Calculated properties

According to r2SCAN+rVV10, lead fluoride (PbF4) (I41/amd) has a mass per unit volume of 7.30 g/cm^3 and an atomization energy per atom of 3.44 eV/atom. As measured, PbF4 (I4/mmm) has a density of 6.7 g/cm³ (293 K) and a cohesive energy of 3.02 eV per atom (heats of formation).
At the a learned potential, quasi-harmonic to first order, on a structure that the potential relaxed and DFT didn't level, vanadium cobalt boride (VCoB3) (Cmcm) shows a thermal expansion coefficient along the c axis at 300 K from a machine-learned potential of 4.7 10⁻⁶/K.
At the DFT-r2SCAN level, Sc2CI (P63/mmc) shows a ρ_ph(300 K) along the best-conducting direction (r2SCAN) of 54.04 μΩ·cm, a resistivity ratio of the least conductive to the most conductive direction at the r2SCAN level of 2.3, an electrical resistivity due to phonon scattering at 77 K, calculated with Ziman's formula and the r2SCAN functional of 5.78 μΩ·cm, a r2SCAN relative temperature coefficient of the electron-phonon resistivity, d(ln ρ)/dT, at 300 K of 0.42 % per K, a Drude relaxation time at 300 K (r2SCAN) of 9.1 fs and a r2SCAN plasma frequency of 2.83 eV.
At the DFT-r2SCAN level, La4AuSbO4 (P4/mmm) shows a V/N of 22.1 Å³ per atom.
At the Boltzmann equation in r2SCAN level, BaAg2Hg2O4 (P4/nbm) shows a r2SCAN BTE lattice thermal conductivity at 300 K, averaged over x, y and z of 1.41 W m⁻¹ K⁻¹.
According to r2SCAN+rVV10, intermetallic LiLuNiSn (F-43m) has a V/N of 16.3 Å³ per atom.
According to DFT-r2SCAN, lithium strontium antimonide (LiSrSb) (Pnma) has a net spin moment of 0.00 μ_B/atom.
At the r2SCAN+rVV10 level, Ni2PdO6 (P-31m) shows a formation enthalpy of -0.76 eV/atom.
At the DFT-r2SCAN level, ruthenium silicide (Ru2Si) (Pnma) shows a TD-DFT reflectivity R at λ = 58.4 nm of 25.5 %, a TD-DFT reflectivity R at λ = 30.4 nm of 1.08 %, a 1/α at 58.4 nm (TDDFT) of 6.0 nm and a 1/α at 30.4 nm (TDDFT) of 20.3 nm.
At the DFT-r2SCAN level, intermetallic K2Au3In (Pmma) shows a V/N of 27.6 Å³ per atom.
According to anisotropic Eliashberg theory in PBEsol, calcium platinum phosphide (CaPtP) (P63/mmc) has a superconducting critical temperature T_c (anisotropic Migdal–Eliashberg) of 2.9 K.
According to DFT-r2SCAN, rubidium lithium beryllium fluoride (RbLiBeF4) (F-43m) has a mass per unit volume of 2.60 g/cm^3 and a formation energy with respect to competing phases of 29 meV atom⁻¹.